InGaZnO$_4$ (space group P2/m), substitutional magnesium impurity at the zinc site, an ordered alloy
functional: HSE
remark: shallow levels aren't counted
only thermodynamically stable charge state: 0 e

IrCuAl2 (space group Cmme), (001) surface, ending in 2 Cu over Al and, on the other side, ending in Al over Ir
functional: r²SCAN
avg. surface energy γ$_s$: 2.15 J/m2
mean direction-averaged surface stress (tensile positive): 1.2 N/m

RbMgAsI6 (space group P312), interstitial H, in the growth that favours it most
functional: r2SCAN+rVV10 with HSE06 band edges
formation energy (E$_F$ = E$_g$/2): 1.16 eV

hexagonal La$_2$O$_3$ (space group P$\bar{3}$m1), pair made of a substitutional yttrium impurity at the lanthanum site and a substitutional yttrium impurity at the lanthanum site
functional: HSE
net spin moment at charge +1: 1 μB
net spin moment at charge 0: 0 μB
net spin moment at charge -1: 1 μB

MnCoP (space group Pnma), neutral P vacancy, P-rich
functional: r²SCAN
E$_f$: 3.60 eV

Y$_4$Pd$_3$Ge (space group Pmm2), (0 0 1)-oriented surface, top layer Y, then Ge
functional: r²SCAN
work function: 2.97 eV

epsilon-Bi$_2$O$_3$, substitutional sulfur impurity at the oxygen site, site 8e at 0.13 0.06 0.83, in the growth that favours it most
functional: r2SCAN with HSE06 band edges
formation energy (E$_F$ = E$_g$/2): 1.13 eV

Sr$_2$Ir$_5$B$_4$ (space group Fmmm), (0 0 1)-oriented surface, top layer 2 Ir, then Sr and, on the other side, top layer Sr, then 2 B
functional: r²SCAN
avg. surface energy γ$_s$: 2.34 J/m2
mean direction-averaged surface stress (tensile positive): 1.3 N/m

monoclinic HfO2 (space group P21/c), Y on Hf's site
functional: r2SCAN with HSE06 band edges
PL band width W(300 K) for electron capture by the 0 state: 0.63 eV

zinc-blende InAs (space group F-43m), Re on In's site
functional: r2SCAN+rVV10 with HSE06 band edges
number of unpaired electrons per defect of charge +2: 2
number of unpaired electrons per defect of charge +1: 1
number of unpaired electrons per defect of charge 0: 0.00

Cu$_2$ZnSiS$_4$ (space group Pmn2$_1$), (2 3 0)-oriented surface, top layer half a layer of Cu$_2$ZnSiS$_4$, then Cu$_2$ZnSiS$_4$, from the bulk band edges
functional: r²SCAN
VBM depth below vacuum: 5.17 eV

Cd$_3$SiO$_5$ (space group P4/nmm), native oxygen interstitial
functional: DD-RSH-CAM
remark: further charges may be stable
(0/+) donor level above the valence band: 2.23 eV
(0/+) donor level below the conduction band: 1.50 eV
(2−/0) transition level above the valence band: 3.65 eV
(2−/0) transition level below the conduction band: 0.08 eV